PBE+D3(BJ) run on trigonal WMoS3Te [P3m1, no. 156], under biaxial strain of +3% in the (0001) plane finished: a = 3.327 Å, lattice parameter c = 12.39 Å, calculated density = 7.042 g cm⁻³, ⟨d_NN⟩ = 2.482 Å, minimum first-shell distance around Mo = 2.420 Å, maximum distance from Mo to its first-shell neighbors = 2.711 Å
mBJ run on LaNbO4 [P-4m2] (remark: doubtful) finished: effective mass of electrons = 0.94 m₀
DFT (r2SCAN) run on Ta2Nb3C5 [Immm], +0.75% uniaxial strain along [100] finished: maximum distance from Ta to its first-shell neighbors = 2.242 Å, average transverse strain = -0.167 %
PBE+D3(BJ) run on trigonal VSn2Se6 [P-3m1, no. 164], strained +3.38% in shear between [11-20] and [0001] finished: electronic density of states near the Fermi level (within about 0.2 eV) = 0.367 states/eV per atom, spin polarization P close to the Fermi level = 68.97 %, highest spin magnetic moment among all atomic sites = 1.452 μ_B, strain energy E_s = 1.005 meV per atom, shear stress = 0.402 GPa